Computed values

According to DFT-HSE06, LaZnSi (space group P4/nmm, tetragonal) has a mean density of states in a window of roughly ±0.2 eV centred on EF of 0.715 states/eV per atom, a G_VRH of 20.59 GPa, an E_Hill of 54.63 GPa, an elastic constant C11 of 72.33 GPa, an elastic constant C12 of 34.57 GPa and an elastic constant C13 of 41.83 GPa. According to DFT-PBEsol, Li2TiN2 (space group P-3m1) (+1.2% uniaxial strain along [1-100]) has a lowest optical-branch frequency at the BZ center (negative for an imaginary mode) of 111.1 cm-1, a ⟨ε∞⟩ of 10.29 and a long-wavelength index of refraction (isotropic average) of 3.208. According to PET-OMat-S (machine-learned potential), Cs₂LiInCl₆ (space group P3̄m1, trigonal) (under uniaxial strain of -0.75% in the [11̄00] direction) has a lowest optical-branch frequency at the BZ center (negative for an imaginary mode) of 28.03 cm-1. At the DFT-r2SCAN level, NaAgGa₂S₂Te₂ (space group C2, monoclinic) (constrained to the NaAgAl₂S₂Te₂ lattice) shows an average distance from each atom to its closest neighbor of 2.474 Å. According to DFT-HSE06, spinel MgAl₂Se₄ has a lowest optical-branch frequency at the BZ center (negative for an imaginary mode) of 91.16 cm-1. According to DFT-PBEsol, Ba2Li3Ge (space group R-3m) has a mean density of states in a window of roughly ±0.2 eV centred on EF of 1.015 states/eV per atom, a G_VRH of 5.72 GPa, an E_Hill of 15.27 GPa, an elastic constant C11 of 33.31 GPa, an elastic constant C12 of 18.17 GPa and an elastic constant C13 of 12.53 GPa. At the DFT-PBEsol level, Al₂LaPtGa (space group I4mm, tetragonal) (remark: without LO-TO splitting) shows a maximum zone-center phonon frequency (no LO-TO splitting) of 330 cm-1. According to DFT-PBEsol, BaSrZn₄ (space group Immm, orthorhombic) has an average volume per atom of 25.4 Å^3/atom. According to rVV10, Lu₂PbBr₂ (space group R3̄m, rhombohedral) has a theoretical energy band gap of 0.00 eV. At the DFT-PBEsol level, Mg₆TeS₅ (space group Cm, monoclinic) shows a G_VRH of 16.77 GPa, an E_Hill of 45.50 GPa, a highest phonon frequency at q = 0 for the cell used in the calculation of 349.9 cm-1, an enthalpy of mixing ΔH_mix from the F4̄3m end members MgTe and MgS of 20.89 meV per atom, a ν (Hill average) of 0.357 and a speed of sound (longitudinal, polycrystalline) of 5.494 km/s. According to LDA+U, CuGeF₆ (space group P1̄, triclinic) has a total magnetic moment per atom of 0.12 Bohr magnetons per atom. According to DFT (LDA), Ba₂AlNbO₆ (space group Fm3̄m, cubic) has a bulk modulus K of 187 GPa.